PtMn intermetallic (P4/mmm); r2SCAN; crystal density: 14.05 g/cm³; average nearest-neighbor distance: 2.717 Å; distance from platinum to the closest atom in its first coordination shell: 2.717 Å; distance from platinum to the furthest atom in its first coordination sphere: 2.841 Å